HSEsol gives Hf2Rh2In [P4/mbm] a theoretical band gap of 0.0 eV.
SCAN+rVV10 predicts that the Pt_Ir defect (10-fold site) in ZrIrSn [P-62c] (site fraction 1/12) has a DOS within ~0.4 eV of EF of 0.325 states/eV per atom.
LDA+U predicts that V substituting for W in WOCl4 [I4] (1 in 5) has a net spin magnetisation per cell of 0.988 μ_B and a maximum atom-resolved spin moment of 0.166 μ_B.
HSE06 predicts that the MgScRhZn (110) surface [F-43m] (t_film = 9.0 Å) (remark: doubtful: it includes the strain energy of another functional's geometry) has a surface formation energy of 1.2 J/m^2.
HISS predicts that Pd13In3 [Amm2] has a DOS within ~0.4 eV of EF of 0.392 states/eV per atom.
PBEsol predicts that Ag2ZnSnS4 [Pmc21] has a ΔHf of -0.4 eV/atom.
OFR2 gives the neutral Co_Ti defect in TiCo4Cu [F-43m] (24-atom cell, μi = μi(pure element)) (remark: doubtful: it includes the strain energy of another functional's geometry) a ΔEf of 2.4 eV.
r2SCAN predicts that the Ag5Al4 (110) surface [I4/mmm] (t_film = 12.3 Å) has a nearest-neighbor distance averaged over all atoms of 2.766 Å, a distance between the top and bottom atomic planes of the slab of 10.30 Å and a minimum atomic pair distance r_min of 2.746 Å.
r2SCAN predicts that the (11-20) surface of Ag4Al3 [R3m] (4.4 Å film) has an E_vac − EF of 4.4 eV.
PBEsol predicts that MgZn2InGaO6 [Pm] has an atomic volume of 12 Å³ per atom.
r²SCAN+SOC gives the Pd3AuSb8 (0001) surface [R-3] (t_film = 3.8 Å) a DOS within ~0.2 eV of EF of 0.384 states/eV per atom.
r2SCAN gives Ni4Zn [I4/m] a lattice constant a of 5.565 Å, a lattice constant c of 3.523 Å, a D_calc of 9.137 g/cm³, a nearest-neighbor distance averaged over all atoms of 2.457 Å and a minimum atomic pair distance r_min of 2.450 Å.
HSE06 predicts that Al3PAs2 [C2/m] has a DOS within ~0.4 eV of EF of 0.269 states/eV per atom.
rVV10 predicts that the Bi_Ca defect in rock salt CaO (site fraction 1/16) has a theoretical largest energy gap near the Fermi level of 3.181 eV and a theoretical highest occupied to lowest unoccupied eigenvalue gap of 0.000 eV. In experiments on undoped CaO (Fm-3m), the band gap is 7.03 eV.
LDA gives a 2D form of Hf2SSe3 [P2/m] (2-layer) a VBM depth below vacuum of 5.8 eV.
r2SCAN predicts that HfCo2NiSi5 [P3m1] has a lattice constant a of 3.855 Å and a lattice constant c of 9.672 Å.
HISS predicts that the (010) surface of Y4AlCl5 [C2/m] (5.6 Å film) has a theoretical band gap of 0.0 eV.
r2SCAN gives the B_Al defect (site 3 of 4) in GaAlP2 [P3m1] (site fraction 1/16) a lattice constant a of 3.836 Å, a lattice constant c of 25.25 Å, a ⟨d⟩ from the doped site to its 4 NNs of 2.102 Å and a relative variation of the volume per atom of -1.501 %.
LDA gives BaCu2InSe2S2 [Fmm2] a DOS within ~0.4 eV of EF of 0.350 states/eV per atom.
MGGAC predicts that the (10-10) surface of Hf3IrAl3Si2 [P-62m] (17.0 Å film) has an E_vac − EF of 3.7 eV.
PBEsol gives the Cd_Sb defect in Rh4Zn3Sb [I4/mmm] (site fraction 1/4) an energy of substitution of 1.0 eV.
HSE06 predicts that the Sr2SiF8 (001) surface [C2/m] (t_film = 8.7 Å) has a theoretical band gap of 7.3 eV.
r2SCAN gives the neutral Pd_Pt defect in MgPtPdAu [Pmmm] (32-atom cell, μi = μi(pure element)) a ΔEf of 0.0 eV.
HSE06+D3 gives a 2D form of HfSn2S6 [P-31m] (2-layer) a theoretical band gap of 2.0 eV.